First-principles data

[ωB97X-D3(BJ)] TS(WO2Cl2 + HF → WO(OH)Cl2F, gas-phase addition), singlet path: magnitude of the imaginary frequency = 1021 cm-1, total Hirshfeld charge on the first reactant's atoms = 0.11 e
[r²SCAN+rVV10] amorphous SiO2 containing 1.4 free OH per nm², ligand transfer O* + PF5 → O-PF4* + F*, which hands F to a top Si atom (originally bonded to 4 O), 1.45 nm² cell (remark: one patch of a glass that a learned potential made; the site is in a strained three-membered ring; the surface is metastable, as it has a lower form): zero-point correction to the activation barrier (from the adsorbed state) = 0.00 eV, zero-point correction to the transition-state energy (relative to the separated reactants) = 0.03 eV, zero-point correction to the adsorption energy before reaction = 0.03 eV